Simulation summary

a free-standing (10-10) film of 6 cation layers cut from wurtzite (P63mc) ZnO, at -2% biaxial strain, bare
functional: r2SCAN+rVV10
remark: not checked against measurements; rough
energy of an S = 1 state with respect to the S = 0 state: 3.0 eV

amorphous Si3N4 film surface with NH2 and NH site densities of 4.3 and 4.3 nm⁻², respectively, reaction Mo(cht)(CO)3 → Mo(cht)(CO)2* + CO (Mo(cht)(CO)3 = tricarbonyl(cycloheptatriene)molybdenum), 1.16 nm² cell
functional: r2SCAN+rVV10
remark: not checked against measurements; its edge-sharing tetrahedra may be unusually reactive; one patch of a glass that a learned potential made; the slab has a lower form
reaction energy from the separated reactants to the adsorbed products: 0.01 eV
reaction energy including product desorption, relative to the separated reactants: 0.19 eV
by-product desorption energy: 0.18 eV

an adatom of Au on free-standing monolayer h-BN
functional: HSE06
remark: such sites, shapes and spins missed their lab check
M_tot (spin only, q = -1): 0.0 μB
d(Au–B) to the nearest neighbour at q = -1: 2.30 Å
Bader charge of the Au atom in charge state -1: -0.68 e

amorphous In-Ga-Zn oxide (In:Ga:Zn = 2:2:1), O atom (bonded to 2 In and 1 Ga; 1.82 Å from the defect) at interstitial H (charge +1; as a hydroxyl; nearest metals In at 2.4 Å, In at 2.6 Å, Ga at 2.7 Å, In at 3.1 Å and In at 3.3 Å)
functional: r²SCAN
remark: not checked against measurements; a learned potential made the glass; includes a lasting rearrangement of the glass; without the cell's charged background, about 0.2 eV higher per unit of positive charge; with the core hole its sign may differ
initial-state O 1s core-level shift (CLS) from the mean O binding energy in the defect-free film: 0.13 eV
O 1s BE shift (initial state only, same atom, defective minus pristine): 0.07 eV

bare W(110), reaction C4H12NSi* + H2O → C4H13NSi + OH* at a full inhibitor layer of bis(dimethylamino)dimethylsilane (bound by SiMe2(NMe2)2 → SiC4H12N* + C2H6N*; 1.3 per nm²), 1.48 nm² cell, gas at 10 Pa
functional: transition-state theory on rev-vdW-DF2//r2SCAN+rVV10
remark: r2SCAN+rVV10 missed its lab check on layers' densities and losses; the products lie above the transition state; with estimated vibrations
decadic logarithm of the rate coefficient in s⁻¹ for reaction out of the adsorbed state at 250 °C: 11.8

cyclo[CH(SiCl2)CHCHCHCH] adsorbed on Si-terminated NbSi2(10-12)
functional: rev-vdW-DF2
intra-adsorbate Si–C bond length: 1.91 Å
max. C-C bond length (adsorbate): 1.55 Å

otherwise clean Si(001)-2×1, reaction H* + H* → H2(g) (recombinative desorption) at facing atoms of two dimer rows (Si-H and Ge-H), 2.36 nm² cell
functional: r2SCAN+rVV10
remark: this method missed its lab check on barriers; a bare dimer is flat rather than buckled in some state; a spin crossing wasn't calculated; a state with two lone dangling bonds may have a lower, spin-polarized form; its electronic state is in doubt
reverse barrier from the adsorbed products: 0.42 eV

amorphous HfO2 with 6.7 OH/nm², reaction [C6H13S]* + HfCp(NMe2)3 → NMe2* + [C6H13S]Hf(C5H5)(NMe2)2 (HfCp(NMe2)3 = (cyclopentadienyl)tris(dimethylamido)hafnium) at a full inhibitor layer of hexanethiol (bound by HexSH + OH* → C6H13S* + H2O; 4.2 per nm²), 1.19 nm² cell
functional: rev-vdW-DF2//r2SCAN+rVV10
remark: not checked against measurements; one patch of a glass that a learned potential made; other bonds change too; the separated products may be too high
reaction energy including product desorption, relative to the separated reactants: 1.07 eV

zircon-type hafnium(IV) silicate, B atom occupying a Si lattice site, charge 0, spin 1/2, about Cs symmetry, nucleus: Hf with 8 O at 2.08 to 2.37 Å, 2.37 Å from the atom with the most spin
functional: HSE06
remark: the isotropic part lacks core polarization
¹⁷⁷Hf Fermi contact hyperfine interaction: -9.99 MHz
¹⁷⁷Hf anisotropic hyperfine parameter b (A∥ = a + 2b): -0.49 MHz

Na/Al co-substituted wurtzite ZnO with cation-site fractions of 8.33% Na and 8.33% Al, stress-free, one quasi-random Zn40Na4Al4O48 cell, single domain
functional: r2SCAN+rVV10
remark: not checked against measurements
elastic modulus C11: 193 GPa
elastic modulus C12: 118 GPa
elastic modulus C13: 105 GPa
elastic modulus C33: 188 GPa
elastic modulus C44: 36 GPa

the 180° domain wall on (11-20) in wurtzite AlN, the armchair inversion boundary, at +5% biaxial strain across the polar axis
functional: HSE06 on r2SCAN+rVV10 geometries
remark: not checked against measurements; small changes of the gap are unreliable
computed E_gap (of a single domain, on the supercell's k-mesh): 4.60 eV
computed E_gap (with the walls, on the supercell's k-mesh): 4.50 eV
valence-band offset relative to a single domain: 0.07 eV
ΔE_CBM (vs. single domain): -0.03 eV

Si4O5N2 on Si(001), Si dangling bond (backed by three Si, a centre of the Pb family) near the interface, 0.9 Å into the Si from interface 1, total charge 0, reaction: Si• + H2 → Si-H + H
functional: LC-ωPBE
remark: one path at one site in one model; the released atom ends up bonded, not free; the reactants have a lower arrangement; the same calculation in HSE06 missed its lab check
ETS − EIS: 0.52 eV
ΔE_rxn: -0.04 eV